{"compound": "atomic O adsorbed on bare CoSi2(111), ending in a Si-Co-Si trilayer", "system": "coverage 0.91 per nm²", "method": "vdW-DF2", "remark": "not checked against measurements; a bond of the surface opens", "ΔE_ads (negative means binding) [eV]": -5.46, "ΔE_ads relative to ½ O2(g) [eV]": -2.76}
{"compound": "surface reaction SiH2N(CH3)2_ads → SiHN(CH3)2_ads + H_ads on CoSi(100), Co/Si termination", "method": "optB88-vdW//rev-vdW-DF2", "remark": "the same calculation in rev-vdW-DF2 missed its lab check", "energy barrier for the surface reaction from the adsorbed initial state [eV]": 0.39}
{"compound": "amorphous Si2N2O with 1.7 NH2, 3.4 OH and 3.4 NH per nm²", "system": "reaction N-H* + SiH4 → N-SiH3* + H2, 1.18 nm² cell", "method": "r2SCAN+rVV10", "remark": "its edge-sharing tetrahedra may be unusually reactive; one patch of a glass that a learned potential made; the slab has a lower form", "interatomic distance across the newly formed Si–N bond in the relaxed product [angstrom]": 1.73}
{"compound": "zinc-blende silicon carbide", "system": "substitutional Sb impurity at the C site", "method": "r2SCAN with HSE06 band edges + a hydrogenic model with r2SCAN's band mass", "remark": "this method missed its lab check", "E(+/0) - E_VBM [eV]": 2.19, "E_CBM - E(+/0) [eV]": 0.04}
{"compound": "alpha-alumina", "system": "substitutional Cu impurity at the Al site, charge 0, spin 1, about C3 symmetry, nucleus: Al with 6 O at 1.86 to 1.97 Å, 2.64 Å from the atom with the most spin", "method": "r2SCAN on HSE06 geometries", "remark": "the isotropic part lacks core polarization", "²⁷Al isotropic hyperfine coupling constant [MHz]": -4.08, "²⁷Al anisotropic hyperfine constant b (A∥ = a + 2b) [MHz]": 0.67}
{"compound": "(Sc, F) co-doped rutile TiO2 with 1 Sc replacing Ti and 1 F replacing O in 16 formula units", "system": "most stable configuration found, cell and ions fully relaxed, Cm symmetry", "method": "r2SCAN+rVV10", "remark": "not checked against measurements", "ECoN(Sc)": 6, "maximum displacement d_max of Sc from its ideal site [angstrom]": 0.08, "maximum displacement d_max of O from its ideal site [angstrom]": 0.14, "maximum displacement d_max of F from its ideal site [angstrom]": 0.08}
{"compound": "reaction Si3H8* → SiH3SiH2* + SiH3* on Mo/Si-terminated tetragonal MoSi2(110)", "method": "harmonic transition-state theory on RPBE//rev-vdW-DF2", "remark": "an adsorbate has partly split; it probably has a faster way to split", "lg(k_fwd/s⁻¹) at 200 °C": 10.8, "lg(k_fwd/s⁻¹) at 300 °C": 11.1, "lg(k_fwd/s⁻¹) at 400 °C": 11.3, "log₁₀(k_−1/s⁻¹), reverse step, per site with θ = 1 for each reacting adsorbate, T = 300 °C": 10.8}
{"compound": "Mo", "space_group": "Im-3m", "system": "randomly placed interstitial N atoms, 3.0 per 100 lattice sites", "method": "r2SCAN on PBEsol geometries", "approximate Mo share of the projected DOS at the Fermi level [%]": 100, "approximate N share of the projected DOS at the Fermi level [%]": 0.0}